| Formula | Symmetry | Theory | Cell volume per atom [Å³/atom] |
|---|---|---|---|
| magnesium zinc sulfide MgZnS2 | P-4m2 | B3LYP | 22.0 |